Task: estimate the r²SCAN result for an O atom (bonded to 2 In, 1 Ga and 1 Zn at 1.89 to 2.27 Å) in amorphous indium gallium zinc oxide with an atomic ratio of In:Ga:Zn = 2:3:1 (pristine, quenched model 6) (remark: such values missed their lab check; a learned potential made the glass).
Answer: nuclear quadrupole coupling constant C_Q of ¹⁷O -3.15 MHz and EFG asymmetry parameter η 0.50

Q: What does HSE06 on r2SCAN geometries give for an O atom (bonded to 3 In and 1 Ga at 1.92 to 2.33 Å) in amorphous In-Ga oxide (In:Ga = 3:1) (defect-free, quenched sample 6) (remark: such values missed their lab check; a learned potential made the glass; the sign means little, as η is near 1)?
A: The nuclear quadrupole coupling constant C_Q of ¹⁷O is -1.46 MHz.

Q: What does HSE06 on r2SCAN geometries give for an O atom (bonded to 1 Ga and 2 Zn; 3.88 Å from the defect) at an O vacancy with one H 2.7 Å away (charge -1; as H on metal; the missing O was bonded to 1 In and 3 Zn; the metals nearest to the vacant site are In at 1.4 Å, Zn at 2.2 Å, Zn at 2.4 Å, Zn at 3.0 Å and In at 3.2 Å) in am-InGaZnO4 (remark: such values missed their lab check; a learned potential made the glass; metals trap two of the electrons, and in HSE06 such forms are almost never as stable as charge +1; includes a lasting rearrangement of the glass)?
A: The nuclear quadrupole coupling constant C_Q of ¹⁷O is 4.93 MHz.

Q: What does r²SCAN give for an O atom (of a hydroxyl; neighbours Ga at 1.91 Å (which has 4 O), Ga at 1.94 Å (5 O); H at 0.970 Å; 0.97 Å from the defect) at interstitial H (charge +1; as a hydroxyl; nearest metals Ga at 2.4 Å, Ga at 2.5 Å, Ga at 2.9 Å, Ga at 3.0 Å and Ga at 3.0 Å) in a-Ga-Zn-O (cation ratio Ga:Zn = 5:1) (remark: such values missed their lab check; a learned potential made the glass)?
A: The nuclear quadrupole coupling constant C_Q of ¹⁷O is 8.10 MHz and the EFG asymmetry parameter η is 0.65.

Q: What does HSE06 on r2SCAN geometries give for an O atom (bonded to 3 In; 3.74 Å from the defect) at interstitial H (charge +1; as a hydroxyl; nearest metals Zn at 2.3 Å, Ga at 2.4 Å, In at 2.6 Å, Ga at 3.0 Å and In at 3.0 Å) in amorphous In-Ga-Zn oxide (In:Ga:Zn = 3:2:1) (remark: such values missed their lab check; a learned potential made the glass)?
A: The nuclear quadrupole coupling constant C_Q of ¹⁷O is 6.23 MHz.

Q: What does HSE06 on r2SCAN geometries give for an O atom (bonded to 2 In and 1 Ga; 3.32 Å from the defect) at an O vacancy with one H 2.8 Å away (charge -1; as H on metal; the missing O was bonded to 1 In, 1 Ga and 2 Zn; the metals nearest to the vacant site are Ga at 1.5 Å, In at 1.8 Å, Zn at 2.7 Å, Zn at 2.9 Å and Zn at 3.0 Å) in amorphous indium gallium zinc oxide with an atomic ratio of In:Ga:Zn = 3:1:2 (remark: such values missed their lab check; a learned potential made the glass; it may ionize in a larger cell; metals trap two of the electrons, and in HSE06 such forms are almost never as stable as charge +1)?
A: The nuclear quadrupole coupling constant C_Q of ¹⁷O is 5.90 MHz.

Task: estimate the LAK on r2SCAN geometries result for an O atom (bonded to 3 In and 1 Zn; 3.01 Å from the defect) at an O vacancy with one H 2.9 Å away (charge -1; as H on metal; the missing O was bonded to 2 Ga and 1 Zn; the metals nearest to the vacant site are In at 2.1 Å, In at 2.1 Å, Zn at 2.2 Å, Zn at 3.3 Å and Ga at 3.4 Å) in amorphous indium gallium zinc oxide with an atomic ratio of In:Ga:Zn = 2:1:2 (remark: such values missed their lab check; a learned potential made the glass; it may ionize in a larger cell; metals trap two of the electrons, and in HSE06 such forms are almost never as stable as charge +1; includes a lasting rearrangement of the glass; the sign means little, as η is near 1).
Answer: nuclear quadrupole coupling constant C_Q of ¹⁷O -1.66 MHz

Q: What does r²SCAN give for an O atom (bonded to 1 In, 1 Ga and 1 Zn; 3.73 Å from the defect) at an O vacancy (charge 0; the missing O was bonded to 1 In and 2 Ga; nearest metals Ga at 1.8 Å, In at 1.8 Å, Ga at 2.6 Å, Ga at 3.3 Å and Ga at 3.3 Å) in amorphous indium gallium zinc oxide with an atomic ratio of In:Ga:Zn = 1:4:1 (remark: such values missed their lab check; a learned potential made the glass)?
A: The nuclear quadrupole coupling constant C_Q of ¹⁷O is -3.87 MHz and the EFG asymmetry parameter η is 0.83.

Q: What does LAK on r2SCAN geometries give for an O atom (bonded to 2 In and 2 Ga; 2.38 Å from the defect) at interstitial H (charge -1; as H on metal; nearest metals Ga at 1.7 Å, In at 2.2 Å, In at 2.8 Å, Ga at 2.9 Å and Ga at 3.1 Å) in a-In-Ga-O (cation ratio In:Ga = 2:1) (remark: such values missed their lab check; a learned potential made the glass; the structure isn't a minimum in HSE06; usually not the lowest form at this charge)?
A: The nuclear quadrupole coupling constant C_Q of ¹⁷O is -2.76 MHz.

Q: What does r²SCAN give for an O atom (bonded to 2 In and 1 Ga; to 3 In and 1 Ga without the defect; 3.47 Å from the defect) at an O vacancy holding one H (charge +1; as H on metal; the missing O was bonded to 2 In and 2 Zn; nearest metals Zn at 1.5 Å, In at 2.2 Å, In at 2.3 Å, Zn at 2.3 Å and Zn at 3.4 Å) in amorphous indium gallium zinc oxide with an atomic ratio of In:Ga:Zn = 3:1:1 (remark: such values missed their lab check; a learned potential made the glass)?
A: The nuclear quadrupole coupling constant C_Q of ¹⁷O is 4.45 MHz and the EFG asymmetry parameter η is 0.55.

Q: What does LAK on r2SCAN geometries give for an O atom (bonded to 4 Zn; 3.24 Å from the defect) at interstitial H (charge -1; as a hydroxyl; nearest metals Zn at 2.4 Å, Zn at 2.5 Å, Zn at 2.7 Å, Zn at 2.8 Å and Zn at 2.8 Å) in a-In-Zn-O (cation ratio In:Zn = 1:5) (remark: such values missed their lab check; a learned potential made the glass; it may ionize in a larger cell; metals trap two of the electrons, and in HSE06 such forms are almost never as stable as charge +1)?
A: The nuclear quadrupole coupling constant C_Q of ¹⁷O is 4.00 MHz.

Task: estimate the HSE06 on r2SCAN geometries result for an O atom (bonded to 3 In; 3.70 Å from the defect) at an O vacancy holding two H (charge 0; as two H on metals; the missing O was bonded to 4 In; nearest metals In at 1.9 Å, In at 2.1 Å, In at 2.4 Å, In at 2.6 Å and In at 3.4 Å) in a-In-Zn-O (cation ratio In:Zn = 2:1) (remark: such values missed their lab check; a learned potential made the glass).
Answer: nuclear quadrupole coupling constant C_Q of ¹⁷O 3.84 MHz

Task: estimate the LAK on r2SCAN geometries result for an O atom (bonded to 1 In and 3 Ga; 3.09 Å from the defect) at an O vacancy (charge +2; the missing O was bonded to 2 In and 1 Ga; nearest metals Ga at 2.0 Å, In at 2.1 Å, In at 2.5 Å, In at 3.0 Å and In at 3.2 Å) in a-In-Ga-O (cation ratio In:Ga = 1:2) (remark: such values missed their lab check; a learned potential made the glass).
Answer: nuclear quadrupole coupling constant C_Q of ¹⁷O -3.21 MHz

Task: estimate the HSE06 on r2SCAN geometries result for an O atom (bonded to 2 Ga and 1 Zn at 1.84 to 1.95 Å) (the lower in coupling of 2 such) in a-Ga-Zn-O (cation ratio Ga:Zn = 1:2) (pristine, quenched model 4) (remark: such values missed their lab check; a learned potential made the glass).
Answer: nuclear quadrupole coupling constant C_Q of ¹⁷O 4.04 MHz

Task: estimate the LAK on r2SCAN geometries result for an O atom (bonded to 1 Ga and 2 Zn; 3.60 Å from the defect) at an O vacancy (charge +2; the missing O was bonded to 2 Ga and 1 Zn; nearest metals Zn at 2.2 Å, Ga at 2.9 Å, Ga at 3.4 Å, Ga at 3.4 Å and Zn at 3.4 Å) in amorphous Ga-Zn oxide (Ga:Zn = 2:1) (remark: such values missed their lab check; a learned potential made the glass; includes a lasting rearrangement of the glass; the sign means little, as η is near 1).
Answer: nuclear quadrupole coupling constant C_Q of ¹⁷O 4.55 MHz

Q: What does r²SCAN give for an O atom (bonded to 4 Zn; 3.53 Å from the defect) at an O vacancy (charge 0; the missing O was bonded to 1 In, 1 Ga and 2 Zn; nearest metals Zn at 1.8 Å, In at 1.9 Å, Zn at 1.9 Å, Ga at 2.5 Å and Zn at 3.4 Å) in amorphous indium gallium zinc oxide with an atomic ratio of In:Ga:Zn = 1:1:2 (remark: such values missed their lab check; a learned potential made the glass; the sign means little, as η is near 1)?
A: The nuclear quadrupole coupling constant C_Q of ¹⁷O is -0.65 MHz and the EFG asymmetry parameter η is 0.93.